Calculated properties

Crystal & Case & Functional & Remark & Result \\
\hline
amorphous MoO$_{3}$ slab with a surface OH density of 4.1 per nm², modeling the native oxide on molybdenum & reaction C2H5O* + H2O → EtOH + OH* at a full inhibitor layer of ethanol (bound by EtOH + OH* → C2H5O* + H2O; 3.4 per nm²), 1.46 nm² cell & r²SCAN+rVV10 & one patch of a glass that a learned potential made & Bader charge of the reacting H atom at the transition state 0.65 e \\
clean cobalt (0001) surface & trimethoxy(propyl)silane adsorbed, 1.47 nm² cell & rev-vdW-DF2//r²SCAN+rVV10 & this method missed its lab check on desorption & molecular adsorption energy (negative if bound) -1.16 eV \\
bare Cu(111) & bis(ethylcyclopentadienyl)ruthenium adsorbed on a full inhibitor layer of p-toluidine (bound by toluidine → C7H8N* + ½ H2; 4.0 per nm²), 1.48 nm² cell & transition-state theory on optB88-vdW//r²SCAN+rVV10 & not checked against measurements; with estimated vibrations & log10 of the rate constant of molecular desorption in s⁻¹ (150 °C) 9.8; log10 of the rate constant of molecular desorption in s⁻¹ (250 °C) 11.5; log10 of the rate constant of molecular desorption in s⁻¹ (350 °C) 12.5 \\
clean TiN (100) facet & reaction MoCl5 → MoCl4* + Cl* at a full inhibitor layer of octylphosphonic acid (bound by OctPO3H2 → PC8H18O3* + ½ H2; 5.0 per nm²), 1.78 nm² cell & r²SCAN+rVV10 & an unconfirmed saddle & reacting Mo-Cl distance at the transition state 3.01 Å; reacting Cl-Ti distance at the transition state 2.92 Å \\
clean tungsten (110) surface & reaction SiH3(NiPr2) → SiH2(NiPr2)* + H* (SiH3(NiPr2) = (diisopropylamino)silane) at a full inhibitor layer of butanethiol (bound by BuSH → C4H9S* + ½ H2; 6.1 per nm²), less one molecule per cell,, 1.48 nm² cell, gas at 10 Pa & transition-state theory on r²SCAN+rVV10 & not checked against measurements; assumes that the H is carried off; from a constrained structure, not a true saddle; the reference layer relaxed to a lower form; the top may be a constrained point on the way into the layer; with estimated vibrations & log10 of the net rate per site in s⁻¹, ignoring competing reactions (150 °C) -10.6; log10 of the net rate per site in s⁻¹, ignoring competing reactions (250 °C) -8.9; log10 of the net rate per site in s⁻¹, ignoring competing reactions (350 °C) -7.7 \\
clean c-TaN(100), distorted & (dimethylamino)trimethylsilane adsorbed, 1.54 nm² cell, gas at 10 Pa & transition-state theory on rev-vdW-DF2//r²SCAN+rVV10 & not checked against measurements; a structure isn't fully relaxed; its electronic state is in doubt; the ideal slab's distortion is peculiar to this cell & log10 of the equilibrium fractional coverage by the intact molecule, ignoring reactions (250 °C) -5.9 \\
a-InGaZnO$_{4}$ with a surface OH coverage of 6.9 per nm² & reaction RuCp2 → Ru(C5H5)* + C5H5* (RuCp2 = bis(cyclopentadienyl)ruthenium), 1.16 nm² cell & rev-vdW-DF2//r²SCAN+rVV10 & r2SCAN+rVV10 missed its lab check on barriers; one patch of a glass that a learned potential made; other bonds change too; the saddle may be that of another motion; the slab has a lower form & activation barrier (from the adsorbed state) 2.65 eV; transition-state energy (relative to the separated reactants) 1.80 eV \\
amorphous HfO2 with 6.7 OH per nm², carrying the product of O-H* + CoCp2 → O-Co(C5H5)* + CpH & reaction Co(C5H5)* + H2 → CoH(C5H5)* + H* (with that H on an atom that held the fragment), 1.19 nm² cell, gas at 10 Pa & transition-state theory on optB88-vdW//r²SCAN+rVV10 & not checked against measurements; one patch of a glass that a learned potential made; the precursor's own reaction is doubtful; the product can fall back, so it assumes a further step that takes 1 s; the reference surface relaxed to a lower form; with estimated vibrations & log10 of the net rate per site in s⁻¹, ignoring competing reactions (150 °C) -16.9; log10 of the net rate per site in s⁻¹, ignoring competing reactions (250 °C) -15.9; log10 of the net rate per site in s⁻¹, ignoring competing reactions (350 °C) -15.3; log10 of the net rate per site in s⁻¹, ignoring competing reactions (450 °C) -14.8 \\
SiOCH model surface of methylated a-SiO$_{2}$ (2.8 Si-CH$_{3}$/nm², 1.4 OH/nm²) & reaction O-H* + Ru(acac)2(CO)2 → O-Ru(acac)(CO)2* + Hacac (Ru(acac)2(CO)2 = bis(acetylacetonato)dicarbonylruthenium) at a full inhibitor layer of acetic acid (bound by AcOH + OH* → C2H3O2* + H2O; 0.7 per nm²), 1.45 nm² cell, gas at 10 Pa & transition-state theory on ωB97M-V//r²SCAN+rVV10 & not checked against measurements; from a constrained structure, not a true saddle; one patch of a glass that a learned potential made; the slab may have a lower form; the top may be a constrained point on the way into the layer; with estimated vibrations & log10 of the reverse rate constant in s⁻¹ (250 °C) 8.6; log10 of the reaction probability per collision (250 °C) -16.2 \\
amorphous Si$_{3}$N$_{4}$ with 4.3 NH$_{2}$ and 4.3 NH per 100 Å² of surface & reaction N-H* + Cu(hfac)2 → N-Cu(hfac)* + Hhfac (Cu(hfac)2 = bis(hexafluoroacetylacetonato)copper), 2.33 nm² cell, gas at 10 Pa & transition-state theory on r²SCAN+rVV10 & this method missed its lab check on sticking probabilities; a lower, reacted state exists; an unconfirmed saddle; its edge-sharing tetrahedra may be unusually reactive; one patch of a glass that a learned potential made; the saddle may be that of another motion; the slab has a lower form; with estimated vibrations & log10 of the net rate per site in s⁻¹, ignoring competing reactions (150 °C) -5.3; log10 of the net rate per site in s⁻¹, ignoring competing reactions (250 °C) -1.4; log10 of the net rate per site in s⁻¹, ignoring competing reactions (350 °C) -0.9; log10 of the net rate per site in s⁻¹, ignoring competing reactions (450 °C) -1.1 \\
bare Mo(110) & reaction C2H3O* → CH3* + CO* at a full inhibitor layer of acetic acid (bound by AcOH → C2H3O* + O* + ½ H2; 3.9 per nm²), 1.54 nm² cell & transition-state theory on rev-vdW-DF2//r²SCAN+rVV10 & r2SCAN+rVV10 missed its lab check on layers' densities and losses; faster ways of decomposing weren't searched; the product can fall back, so it assumes a further step that takes 1 s; the products may lie far above their lowest places; with estimated vibrations & log10 of the net rate per site in s⁻¹, ignoring competing reactions (150 °C) -11.8 \\
hydroxylated rutile SnO2(110), with 4.7 terminal OH and 4.7 bridging OH per nm² & MoO2Cl2 adsorbed on a full inhibitor layer of (dimethylamino)trimethylsilane (bound by SiMe3(NMe2) + H* → SiC3H9* + C2H7N; 2.3 per nm²), less one molecule per cell,, 1.29 nm² cell, gas at 10 Pa & transition-state theory on optB88-vdW//r²SCAN+rVV10 & not checked against measurements; sensitive to the slab's thickness; with estimated vibrations & log10 of the equilibrium fractional coverage by the intact molecule, ignoring reactions (400 °C) -7.2 \\
Si(100)-(2×1), with one H on each dimer atom, carrying the product of Si-H* + Ru(cymene)(chd) → Si-Ru(cymene)(chd·H)* & H2 adsorbed, 1.18 nm² cell & transition-state theory on optB88-vdW//r²SCAN+rVV10 & not checked against measurements; the precursor's own reaction is doubtful & Arrhenius activation energy of molecular desorption (250 °C) 0.02 eV; log10 of the rate constant of molecular desorption in s⁻¹ (150 °C) 11.7; log10 of the rate constant of molecular desorption in s⁻¹ (250 °C) 11.7; log10 of the rate constant of molecular desorption in s⁻¹ (350 °C) 11.7; log10 of the rate constant of molecular desorption in s⁻¹ (450 °C) 11.7 \\
model native oxide of W: a-WO$_{3}$, 4.1 OH nm⁻² & reaction O-H* + MoO2Cl2 → O-MoO2Cl* + HCl at a full inhibitor layer of 3-hexyne (bound by hexyne + H* → C6H11*; 2.7 per nm²), less one molecule per cell,, 1.46 nm² cell, gas at 10 Pa & transition-state theory on optB88-vdW//r²SCAN+rVV10 & not checked against measurements; one patch of a glass that a learned potential made; the top may be a constrained point on the way into the layer; with estimated vibrations & Arrhenius activation energy of the reaction from the adsorbed state (400 °C) 0.40 eV; log10 of the rate constant of the reaction from the adsorbed state in s⁻¹ (400 °C) 9.0; log10 of the reverse rate constant in s⁻¹ (400 °C) 12.3; log10 of the reaction probability per collision (400 °C) -3.2 \\
clean ruthenium (0001) surface & reaction C8H10N* + H2O → PhNMe2 + OH* at a full inhibitor layer of N,N-dimethylaniline (bound by PhNMe2 → C8H10N* + ½ H2; 1.9 per nm²), 1.57 nm² cell, gas at 10 Pa & transition-state theory on rev-vdW-DF2//r²SCAN+rVV10 & r2SCAN+rVV10 missed its lab check on layers' densities and losses; a higher saddle may lie on the way & Arrhenius activation energy of the reaction from the adsorbed state (250 °C) 0.95 eV; log10 of the rate constant of the reaction from the adsorbed state in s⁻¹ (250 °C) 1.2; log10 of the reverse rate constant in s⁻¹ (250 °C) 3.0; log10 of the reaction probability per collision (250 °C) -10.5 \\
hydroxylated ZrO$_{2}$($\bar{1}$11) in the monoclinic phase, with 4.5 bridging OH/nm² & tetrakis(dimethylamido)zirconium adsorbed on a full inhibitor layer of acetylacetone (enol) (bound by Hacac + OH* → C5H7O2* + H2O; 3.0 per nm²), less one molecule per cell,, 1.33 nm² cell & optB88-vdW//r²SCAN+rVV10 & not checked against measurements; the reference layer relaxed to a lower form & molecular adsorption energy (negative if bound) -1.32 eV \\
amorphous Al2O3 with 7.2 F per nm² & bis(ethylcyclopentadienyl)ruthenium adsorbed on a full inhibitor layer of (dimethylamino)trimethylsilane (bound by SiMe3(NMe2) → SiMe3(NMe2)*; 0.9 per nm²), 1.11 nm² cell, gas at 10 Pa & transition-state theory on rev-vdW-DF2//r²SCAN+rVV10 & not checked against measurements; crowded by its periodic images; one patch of a glass that a learned potential made; the slab has a lower form; with estimated vibrations & log10 of the equilibrium fractional coverage by the intact molecule, ignoring reactions (250 °C) -5.7 \\
bare Mo(110) versus α-cristobalite SiO2(101) with 4.9 OCH3 per nm² & initial uptake of Mo(CO)6 with no inhibitor, precursor at 10 Pa & transition-state theory on rev-vdW-DF2//r²SCAN+rVV10 (no better than guessing on published processes) & this method missed its lab check on sticking probabilities; first steps on ideal surfaces, not a film's selectivity; this approach missed its lab check on selectivity; uptake on Mo(110) may be too high; uptake on methoxylated cristobalite may be too low & log10 of the uptake rate on Mo(110) over that on methoxylated cristobalite (150 °C) 17.8; log10 of the uptake rate on Mo(110) over that on methoxylated cristobalite (250 °C) 15.2; log10 of the uptake rate on Mo(110) over that on methoxylated cristobalite (350 °C) 13.4 \\
Cu2O(100) with 5.6 bridging OH per nm² (a model of copper's native oxide), carrying the product of Mo(cht)(CO)3 → Mo(cht)(CO)2* + CO & reaction Mo(cht)(CO)2* + H2 → Mo(cht)(CO)(H2)* + CO, 1.43 nm² cell, gas at 10 Pa & transition-state theory on rev-vdW-DF2//r²SCAN+rVV10 & not checked against measurements; an unconfirmed saddle; the adsorbed and transition states count from slightly different forms of the surface; with estimated vibrations & log10 of the rate constant of the reaction from the adsorbed state in s⁻¹ (250 °C) -1.0 \\
hydroxylated h-La$_{2}$O$_{3}$(0001) with 10.0 OH nm⁻² & reaction O-H* + MoCl5 → O-MoCl4* + HCl at a full inhibitor layer of butanethiol (bound by BuSH + OH* → C4H9S* + H2O; 5.8 per nm²), 1.20 nm² cell, gas at 10 Pa & transition-state theory on r²SCAN+rVV10 & not checked against measurements; from a constrained structure, not a true saddle; the slab has a lower form; the surface has many forms, and lower ones may exist; with estimated vibrations & log10 of the rate constant of the reaction from the adsorbed state in s⁻¹ (400 °C) -22.4 \\
amorphous TiO$_{2}$ with 4.1 OH per nm² after the reaction O-H* + Ru(C$_{6}$H$_{6}$)(chd) → O-Ru(C$_{6}$H$_{6}$)(chd·H)* & reaction Ru(C6H6)(chd·H)* + H2 → RuH(C6H6)* + chd·H2, 1.46 nm² cell & r²SCAN+rVV10 & not checked against measurements; one patch of a glass that a learned potential made & reaction energy (from the separated reactants to the adsorbed products) 0.44 eV; reaction energy (from the separated reactants to the separated products) 1.07 eV; desorption energy of the gaseous product 0.62 eV \\
clean platinum (111) surface & reaction HfCp(NMe2)3 → Hf(C5H5)(NMe2)2* + NMe2* (HfCp(NMe2)3 = (cyclopentadienyl)tris(dimethylamido)hafnium), 1.07 nm² cell & r²SCAN+rVV10 & crowded by its periodic images; other bonds change too; the saddle covers only part of the step; the saddle may be that of another motion & Hf-N distance at the transition state (a bond that the reaction breaks) 4.36 Å; lower bound on the transition state's imaginary frequency 145 cm-1 \\
AlN(0001), with NH2 on three in four of the top Al atoms and NH3 on the rest, carrying the product of N-H* + Ru(EtCp)(NC4H4) → N-Ru(EtCp)* + pyrrole & reaction Ru(EtCp)* + H2 → RuH(EtCp)* + H* (with that H on an atom that held the fragment), 1.00 nm² cell, gas at 10 Pa & transition-state theory on HSE06-D3(BJ)//r²SCAN+rVV10 & not checked against measurements; the polar slab has an unscreened field; the precursor's own reaction is doubtful; the product can fall back, so it assumes a further step that takes 1 s & log10 of the net rate per site in s⁻¹, ignoring competing reactions (150 °C) -9.9; log10 of the net rate per site in s⁻¹, ignoring competing reactions (250 °C) -10.1; log10 of the net rate per site in s⁻¹, ignoring competing reactions (350 °C) -10.2; log10 of the net rate per site in s⁻¹, ignoring competing reactions (450 °C) -10.4 \\